Simulation summary

formula & space group & system & functional & remark & result \\
\hline
aqueous cleavage of the Si-O bond of Si(OSiH3)2(O⁻)-OSiH3 (a cluster model of SiO2 in an alkali) by F⁻ & - & explicit solvation by 3 further H2O, 1 mol dm⁻³ etchant, by an associative mechanism & LC-ωPBE-D3(BJ)/SMD//B3LYP-D4 & this method missed its lab check; continuum solvation is poor at so high a charge & Gibbs energy of the reactant complex relative to the separated reactants (25 °C) 28.3 kJ/mol; Gibbs energy of the first transition state relative to the separated reactants (Si-F forms, 25 °C) 76.0 kJ/mol; Gibbs energy of the intermediate relative to the separated reactants (adduct, 25 °C) 54.1 kJ/mol; Gibbs energy of the product complex relative to the separated reactants (25 °C) 55.3 kJ/mol \\
a shorted capacitor of polar (Pca21) HfO2 (001) between Ti-ended TiN(111) electrodes & - & 10 cation planes thick, rock-salt TiN strained to fit the film, abrupt single-domain model, polarization counted from cubic fluorite, at the interface that the polarization points away from & r2SCAN+rVV10 & not checked against measurements & areal density of contacts from the film's O to the electrode's Ti 22.9 per nm²; shortest length of contacts from the film's O to the electrode's Ti 2.06 Å; mean length of contacts from the film's O to the electrode's Ti 2.16 Å; areal density of contacts from the film's Hf to the electrode's Ti 28.0 per nm²; shortest length of contacts from the film's Hf to the electrode's Ti 2.92 Å; mean length of contacts from the film's Hf to the electrode's Ti 3.45 Å \\
a single Zr adatom on bare α-quartz SiO2(0001), closed by siloxane bridges & - & - & transition-state theory on r2SCAN+rVV10 & this method missed its lab check on barriers; the search for paths was incomplete; only a scale, as the barrier is under 3 kT & rate per path of hopping in the easiest direction (250 °C) 1.7e+11 s⁻¹; rate per path of hopping in the easiest direction (400 °C) 3.4e+11 s⁻¹ \\
WSi$_2$ & I4/mmm & vacancy-mediated migration of Cd, substitutional on the Si site, paired with V_Si & r2SCAN meta-GGA & - & Bader charge of Cd (at the transition state) -0.01 e; magnetic moment of Cd (at the transition state) 0 μB; relaxation volume (at the transition state) 8.1 Å³; shortest Cd-Si distance (at the transition state) 2.60 Å; shortest Cd-W distance (at the transition state) 2.69 Å \\